DFT results

Si(100)(2×1) with two F atoms per dimer (one on each Si), etch step (*Si)2(*SiF)SiF + HF(g) → (*Si)(*SiF)SiF2 + *SiH (HF breaking the Si-Si back bond; biaxially strained by -2%), 1.14 nm² cell; r2SCAN+rVV10; change in zero-point energy from the adsorbed reactant to the transition state: -0.10 eV; ΔZPE (separated reactants → TS): -0.04 eV; zero-point energy term in the adsorption energy of the pre-reaction complex: 0.06 eV; vibrational zero-point correction to the product energy with respect to the infinitely separated reactants: 0.03 eV
bare Ge(100), with buckled dimers (p(2×2)), etch step CCl4(g) → CCl3 (on 1 Ge) + Cl (on 1 Ge) (CCl4 breaking its C-Cl bond), 1.28 nm² cell; r2SCAN+rVV10; ZPVE correction to the activation barrier from the adsorbed state: -0.03 eV; ΔZPE of the transition state relative to the separated reactants: -0.02 eV; zero-point energy change upon adsorption prior to reaction: 0.01 eV; zero-point contribution to the reaction energy, referenced to the separated reactants and taken to the product: 0.01 eV
a-SiO$_2$ surface, OH coverage 4.1 nm⁻², reaction O-H* + SiMe3(NEt2) → O-SiMe3* + HNEt2 (first ligand exchange), 1.45 nm² cell; r2SCAN+rVV10 (remark: one patch of a glass that a learned potential made; the reference surface relaxed to a lower form; the saddle covers only a later part of the step); ZPE correction to the activation barrier, measured from the start of the path: 0.01 eV; ZPE(TS) − ZPE(separated reactants): 0.05 eV
otherwise H-covered Si(001)-2×1, reaction C2H4(g) → C2H4* (addition to dangling bonds; one C atom bonds to each site) at the two atoms of one dimer (bare Ge and bare Ge), 2.36 nm² cell; r2SCAN+rVV10; difference in zero-point energy between the transition state and the adsorbed state: -0.02 eV; ZPE(TS) − ZPE(separated reactants): 0.05 eV; ZPE shift of the initial-state adsorption energy (before reaction): 0.07 eV; ΔE$_{ZPE}$ of the product state, referenced to the separated reactants: 0.09 eV